non-crystalline Si₀.₅₆B₀.₂₇K₀.₁₇O₁.₆₁ by r2SCAN (remark: a learned potential made the glass) -> static dielectric constant 4.97
non-crystalline Ga₀.₅₂Mg₀.₂₅Zn₀.₁₅Ge₀.₀₈O₁.₃₄ by r2SCAN with HSE06's shift (remark: a learned potential made the glass) -> real part of the refractive index at 633 nm 1.860
amorphous Si58K30Ba6Ge6 oxide by r2SCAN (remark: a learned potential made the glass) -> static dielectric constant 5.83
amorphous Zn65In25Ga10 oxide by r2SCAN with HSE06's shift (remark: a learned potential made the glass) -> real part of the refractive index at 633 nm 2.098
non-crystalline Si₀.₆₇Zr₀.₁₇Y₀.₁₆O₁.₉₂ by r2SCAN+rVV10 (remark: a learned potential made the glass) -> density 3.359 g/cm3, elastic modulus (E) 86.5 GPa, average cation coordination number 4.79, average bond length 1.888 Å, formation energy E_f -3.21 eV atom⁻¹
amorphous Sb34Te66 by r2SCAN with HSE06's shift (remark: a learned potential made the glass) -> real part of the refractive index at 1550 nm 5.116
non-crystalline Si₀.₈₃Al₀.₁₇O₁.₉₁₅ by r2SCAN with HSE06's shift (remark: a learned potential made the glass) -> calculated optical gap E_opt from Tauc extrapolation 7.11 eV, real part of the refractive index at 633 nm 1.484
non-crystalline As–Sb–Se (25 at.% As, 25 at.% Sb and 50 at.% Se) by r2SCAN with HSE06's shift (remark: a learned potential made the glass; this method failed a lab check: Tauc gap, between like materials) -> calculated optical gap E_opt from Tauc extrapolation 1.18 eV
non-crystalline Zn₀.₆₂W₀.₂Ge₀.₁₈O₁.₅₈ by r2SCAN+rVV10 (remark: a learned potential made the glass) -> density 5.846 g/cm3, elastic modulus (E) 70.9 GPa, average cation coordination number 4.52, average bond length 1.918 Å, formation energy E_f -1.84 eV atom⁻¹
non-crystalline B₀.₃₇Si₀.₃₂Y₀.₃₁O₁.₆₆ by r2SCAN (remark: a learned potential made the glass) -> static dielectric constant 8.07
non-crystalline Si₀.₅₉B₀.₄₁O₁.₇₉₅ by r2SCAN+rVV10 (remark: a learned potential made the glass) -> density 2.074 g/cm3, elastic modulus (E) 43.3 GPa, average cation coordination number 3.58, average bond length 1.533 Å, formation energy E_f -2.80 eV atom⁻¹
non-crystalline As₀.₂Sb₀.₀₆Se₀.₇₄ by r2SCAN with HSE06's shift (remark: a learned potential made the glass) -> real part of the refractive index at 1550 nm 2.833
non-crystalline Si₀.₆₅La₀.₃₅O₁.₈₂₅ by r2SCAN with HSE06's shift (remark: a learned potential made the glass) -> real part of the refractive index at 633 nm 1.712
non-crystalline Si₀.₆₇K₀.₁₇Na₀.₁₆O₁.₅₀₅ by r2SCAN+rVV10 (remark: a learned potential made the glass) -> density 2.324 g/cm3, elastic modulus (E) 45.5 GPa, average cation coordination number 4.63, average bond length 2.078 Å, formation energy E_f -2.82 eV atom⁻¹
amorphous Si36Te64 by r2SCAN (remark: a learned potential made the glass) -> static dielectric constant 9.70
non-crystalline Ge₀.₂₇Te₀.₂₃Se₀.₅ by r2SCAN (remark: a learned potential made the glass) -> static dielectric constant 11.3
non-crystalline Zn₀.₆₅Ga₀.₃₅O₁.₁₇₅ by r2SCAN (remark: a learned potential made the glass) -> static dielectric constant 12.5
amorphous Ge43Si15Sb7S35 by r2SCAN+rVV10 (remark: a learned potential made the glass) -> density 3.718 g/cm3, elastic modulus (E) 44.8 GPa, average atomic coordination 3.21, average bond length 2.380 Å, formation energy E_f -0.168 eV atom⁻¹
non-crystalline Si–S (20 at.% Si and 80 at.% S) by HSE06 (remark: a learned potential made the glass) -> calculated band gap (tail states excluded) 3.61 eV
non-crystalline SiAlYOxNy (Si:Al:Y = 72:20:8, O:N = 80:20) by HSE06 (remark: a learned potential made the glass) -> calculated electronic band gap taking tail states into account 5.13 eV
non-crystalline Ga–Sb–Te–Se (10 at.% Ga, 30 at.% Sb, 10 at.% Te and 50 at.% Se) by r2SCAN (remark: a learned potential made the glass) -> static dielectric constant 28.3
non-crystalline Si–B–C–N (5 at.% Si, 30 at.% B, 55 at.% C and 10 at.% N, 2.937 g/cm3) by r2SCAN+rVV10 (remark: a learned potential made the glass) -> elastic modulus (E) 446 GPa, average atomic coordination 3.81, average bond length 1.601 Å, formation energy E_f 0.242 eV atom⁻¹, hydrostatic stress (compression positive) 9.5 GPa
non-crystalline In₀.₅Ge₀.₃W₀.₂O₁.₉₅ by r2SCAN+rVV10 (remark: a learned potential made the glass) -> density 6.237 g/cm3, elastic modulus (E) 80.8 GPa, average cation coordination number 5.29, average bond length 2.005 Å, formation energy E_f -1.91 eV atom⁻¹
non-crystalline Ga₀.₁₅Ge₀.₄S₀.₄₅ by a learned potential -> density 3.766 g/cm3, atomic density 42.05 atoms/nm³, average coordination number Z 3.222